Calculated properties

| Crystal | Symmetry | Case | Method | Remark | Result |
|---|---|---|---|---|---|
| Mn0.75Co0.25Sn2 | I4/mcm | random alloy | r2SCAN | - | mixing energy 4.1 meV/atom; interaction parameter 0.065 eV per shared site; net spin moment 0.00 μB/atom; density 7.95 g/cm³; volume above Vegard's law 0.6 % |
| 8H-zinc(II) sulfide | - | Zn-site vacancy (VZn), Wyckoff position 2b at (1/3, 2/3, 0.12) | r²SCAN with HSE06 band edges | further charges may be stable | emission width at 300 K (electron capture at charge -1) 0.36 eV |